DFT results

r2SCAN meta-GGA predicts that an O atom (bonded to 3 Zn; 2.72 Å from the defect) at an O vacancy (charge +2; the missing O was bonded to 1 In, 1 Ga and 1 Zn; nearest metals Ga at 2.3 Å, Zn at 2.4 Å, In at 2.5 Å, Ga at 2.7 Å and Zn at 3.2 Å) in amorphous In-Ga-Zn oxide (In:Ga:Zn = 1:3:6) (remark: not checked against measurements; a learned potential made the glass; without the cell's charged background, about 0.2 eV higher per unit of positive charge; with the core hole its sign may differ) has an initial-state O 1s core-level binding energy shift relative to the O average in the defect-free film of -0.13 eV and a change in the atom's initial-state O 1s binding energy on introducing the defect of 0.56 eV.

r2SCAN meta-GGA predicts that Nb on Si's site in 4H-SiC (P63mc) (4H polytype, quasi-cubic (k) Si site, charge +1) has an on-site force constant of Nb along the softest direction of 25.8 eV/Å², an on-site IFC of Nb (intermediate axis) of 31.5 eV/Å² and a Nb self-force constant along the stiffest principal axis of 31.5 eV/Å².

DFT-LDA predicts that B-doped wurtzite GaN with B on 2.08% of cation sites (zero external stress, random alloy modelled by one Ga₄₇BN₄₈ SQS) (remark: not checked against measurements) has a static dielectric constant perpendicular to c at fixed strain of 9.76 and a clamped static relative permittivity along the c axis of 10.73.

HSE06 hybrid DFT gives an O vacancy near the interface of amorphous HfO2 on amorphous InGaZn4O7 (3.7 Å into the amorphous HfO2 from interface 1, at a site bonded to 3 Hf) (remark: one site in one model; shallow levels aren't counted; the defect moves or rebonds away from this site; a lower structure may be missing) a stable charge q between the valence and conduction band edges of a-InGaZn₄O₇ of 2 e.

rev-vdW-DF2//r2SCAN+rVV10 gives the reaction Ta(NMe2)5 → Ta(NMe2)4* + NMe2* (Ta(NMe2)5 = pentakis(dimethylamido)tantalum) on clean copper (111) surface (0.88 nm² of surface per supercell) (remark: not checked against measurements) an energy of the adsorbed products relative to the separated reactants of -0.34 eV.

HSE06 on r2SCAN geometries gives an O atom (bonded to 1 In and 2 Ga; 3.79 Å from the defect) at interstitial H (charge -1; as a hydroxyl; nearest metals Ga at 2.4 Å, Zn at 2.5 Å, In at 3.1 Å, Ga at 3.4 Å and Zn at 3.6 Å) in low-density amorphous InGaZnO₄ (5.53 g/cm³) (remark: such values missed their lab check; a learned potential made the glass; metals trap two of the electrons, and in HSE06 such forms are almost never as stable as charge +1; includes a lasting rearrangement of the glass) a C_Q(¹⁷O) of 5.43 MHz.

rev-vdW-DF2 on r2SCAN+rVV10 geometries gives the reaction Si-H + HF → Si-F + H2 of one molecule with one Si-H bond in hydrogenated amorphous silicon carbide (SiC:H) with 42% H (modelled as Si40C44H60) (at one 1.48 Å bond picked as typical, with the attacked Si bonded to 1 H and 3 C, and the leaving H to 1 Si) (remark: barely checked against measurements; the glass is a bond-switching model; probably about 0.2 eV too low, to judge by coupled cluster on molecules) a reaction barrier measured from the free molecule and the empty glass of 1.44 eV and an activation energy Ea from the lowest-energy pre-reaction state at the bond of 1.74 eV.

optB88-vdW//rev-vdW-DF2 gives the elementary step CH₃N(CH₃)CH₂CN(CH₂)CH₃* + * → CH₃N(CH₂)CCH₂* + N(CH₃)₂* on Si-terminated NiSi₂(111) (remark: not checked against measurements) a ΔrE for separately adsorbed species of -0.53 eV.

unimolecular rate theory on ωB97M(2)//PBE0-D3(BJ) predicts that gaseous WOBr (10 Pa in 100 Pa of N2) (remark: the same calculation in ωB97M-V missed its lab check on main-group rates; spin-orbit coupling is treated only roughly; a ground state's spin is unsure) has an upper bound on the total one-step unimolecular decomposition rate constant, as log10(k/s⁻¹), at 100 °C of -42.9, an upper bound on the total one-step unimolecular decomposition rate constant, as log10(k/s⁻¹), at 200 °C of -31.9, an upper bound on the total one-step unimolecular decomposition rate constant, as log10(k/s⁻¹), at 300 °C of -24.7 and an upper bound on the total one-step unimolecular decomposition rate constant, as log10(k/s⁻¹), at 400 °C of -19.7.

rev-vdW-DF2//r2SCAN+rVV10 gives the hydroxylated (0001) surface of wurtzite ZnO with 5.6 nm⁻² bridging OH, after Cl-for-OH exchange of 0.9 nm⁻² (periodic surface cell, 1.08 nm² in area) (remark: a rebuilt layer, which a real surface needn't reach; the polar slab has an unscreened field) an E_vac(modified) − E_vac(unmodified), each relative to the potential deep in the slab of 0.70 eV.

rev-vdW-DF2//r2SCAN+rVV10 gives EtOH adsorbed on diamond(100)-(2×1), with one H on each dimer atom (undissociated, 0.99 molecules/nm²) (remark: not checked against measurements) an adsorption energy E_ads (negative = exothermic) of -0.24 eV.

r2SCAN meta-GGA gives a Zn atom (bonded to 4 O at 1.92 to 2.05 Å) in amorphous InGaZnO_x (In/Ga/Zn molar ratio 3/1/2) (pristine structure from quench run 6) (remark: such values missed their lab check; a learned potential made the glass) a ⁶⁷Zn quadrupolar coupling constant C_Q of -17.7 MHz and a ηQ of 0.56.

r2SCAN on HSE06 geometries gives substitutional aluminum on the silicon site adjacent to substitutional fluorine on the oxygen site in alpha-quartz silicon(IV) oxide (charge -1, spin 1/2, about C1 symmetry, nucleus: O with 2 Si at 1.60 to 1.63 Å, 1.63 Å from the atom with the most spin) (remark: this charge is never the stable one; in a test radical the isotropic part was over 25% off the all-electron value) an isotropic ¹⁷O hyperfine constant A_iso of -43.3 MHz and an anisotropic ¹⁷O hyperfine coupling constant b (A∥ = a + 2b) of -4.99 MHz.

r2SCAN with HSE06 band edges predicts that substitutional beryllium on the zirconium site in tetragonal zirconium(IV) oxide (remark: such peaks were too low in GaN) has a luminescence band maximum for radiative capture of an electron by the defect with charge +4 of 3.57 eV.

scalar-relativistic CCSD(T) predicts that the isolated neutral K–Cd diatomic system (energies in the center-of-mass system, collision at zero impact parameter, lowest state found) (remark: not checked against measurements) has a minimum internuclear distance at a collision energy of 1 eV of 2.592 Å, a minimum internuclear distance at a collision energy of 3 eV of 2.196 Å, a minimum internuclear distance at a collision energy of 10 eV of 1.757 Å, a minimum internuclear distance at a collision energy of 30 eV of 1.415 Å, a minimum internuclear distance at a collision energy of 100 eV of 1.083 Å and a minimum internuclear distance at a collision energy of 300 eV of 0.823 Å.

PBE0-D3(BJ)/SMD//B3LYP-D4 predicts that water-induced Si–O bond scission in the SiGe-oxide model cluster Si(OH)₃-OGe(OH)₃ in aqueous media (associative reaction in pure water with 3 more waters included explicitly) (remark: this method missed its lab check; in ωB97M-V/SMD it lies below a neighboring minimum, so is no barrier from that side) has a G(TS1) − G(separated reactants) for Si–O formation at 25 °C of 52.1 kJ/mol, a ΔG‡ for H transfer via TS3 measured from the separated reactants at 25 °C of 63.7 kJ/mol and a G(TS4) − G(separated reactants) for Si-O cleavage at 25 °C of 64.3 kJ/mol.

PBEsol ΔSCF on r2SCAN+rVV10 geometries gives a surface Ni atom (bonded to 4 Si, and to S of the adsorbate; 0.1 Å above the adsorbate-free surface's top heavy atom) beside reacted SOCl2 (split into OS (on Ni and Si) and 2 × Cl (on Si)) on bare NiSi(010), in the setting Pnma, whose b is the shortest axis (coverage 0.89 per nm²) (remark: its lab check passed, but had no case like this; the thin slab distorts; the surface is metastable, as it has a lower form; its calibration, in a metal, may not carry over; other products may be lower) a Ni 2p3/2 core-level binding energy (CLBE, Fermi-level reference, aligned to one measured peak) of 852.96 eV.

PBE0-D3(BJ)//ωB97X-D3(BJ) gives gaseous HfI3 (name: hafnium triiodide) (remark: not checked against measurements) a VIE of 7.38 eV and an adiabatic ionisation energy of 7.25 eV.

PBEsol + dilute-defect thermodynamics predicts that Rh₂Si (#62) (off-stoichiometric, +0.2 at.% Si) (remark: the same calculation in r2SCAN missed its lab check on diffusion in compounds; a lower path may exist) has an effective diffusion activation energy, Si vacancy mechanism, c direction, 300 °C, including vacancy formation and migration of 6.67 eV, an apparent c-axis diffusion activation energy at 300 °C, Rh antisite–vacancy complex mechanism, formation plus migration of 10.53 eV and an effective diffusion activation energy parallel to c at 300 °C, divacancy mechanism, including formation and migration terms of 5.29 eV.

rev-vdW-DF2 predicts that the reaction Mo((CH3)3CN)2(CH3)Cl* → Mo((CH3)3CN)2Cl* + CH3* on Mo(110) (remark: this method puts whole depositions too far uphill; a ligand is bound by another atom than usual) has a ΔrE for separately adsorbed species of -0.29 eV.

r2SCAN+rVV10 gives an O vacancy near the interface of amorphous Al₂O₃ on bixbyite In₂O₃(001) (0.0 Å into the bixbyite In2O3 from interface 1, total charge 0, reaction: the O vacancy + H2 → 2 H on its cations) (remark: one path at one site in one model; not checked against measurements) an ETS − EIS of 0.84 eV, a reverse energy barrier of 0.95 eV and an EFS − EIS of -0.11 eV.

PBE0-D3(BJ)//ωB97X-D3(BJ) predicts that the gas-phase dissociative electron attachment e⁻ + ZrCpCl2 → ZrCl2 + Cp⁻ (remark: not checked against measurements) has a 0 K thermochemical limit for the reaction of 2.97 eV.

r2SCAN+rVV10//rev-vdW-DF2 gives *SiF₃N(CH₃)₂ → *SiF₂N(CH₃)₂ + *F on t-WSi₂(112) (tetragonal phase, Si-terminated) (remark: not checked against measurements) a ΔrE for separately adsorbed species of -1.28 eV.

HSE06 hybrid DFT gives S adatom on freestanding monolayer 1T-ZrS₂ (remark: one charge is never the lowest in HSE06 (negative U); such values missed their lab check) an ε(-/2-) − Ev of 1.39 eV, an Ec − ε(-/2-) of 0.67 eV and a Fermi-level position of the -1/-2 charge-state transition, with the vacuum level as zero of -5.72 eV.